We ran PBEsol on HSE06 geometries on C on the Si site paired with a Si vacancy in 4H-SiC (4H polytype, charge -2, spin 1, on the hexagonal site of Si and the quasi-cubic site of Si, about C1 symmetry, nucleus: C with 4 C at 1.57 to 1.69 Å, part of the defect, 1.57 Å from the atom with the most spin) and found that its ¹³C isotropic hyperfine parameter a_iso is -10.9 MHz, its dipolar ¹³C hyperfine coupling constant T (A∥ = a_iso + 2T) is 0.36 MHz and its net spin within the atom's Voronoi cell is -0.002 electrons. We ran r²SCAN+rVV10 on W(NtBu)2(NMe2)2 adsorbed on bare α-Al2O3(0001) (molecularly adsorbed at 0.73 per nm²) and found that its shortest W(adsorbate)-O(surface) bond length is 2.40 Å, its shortest N(adsorbate)-Al(surface) bond length is 1.90 Å, its largest Δd(W-N) on adsorption is 0.237 Å, its largest Δd(C-N) on adsorption is 0.059 Å and its largest Δr(C–C) upon adsorption is -0.014 Å.